DFT results

With GGA-PBEsol, we obtain for a neutral $\mathrm{Au_{Pd}}$ center (next to 2 Au, 6 Pd and 4 Ta) in Ta-Pd-Au compound Ta$_{3}$Pd$_{7}$Au$_{2}$ (I4/mmm) (supercell size: 24 atoms, reference: pure elements) a formation energy of 0.76 eV.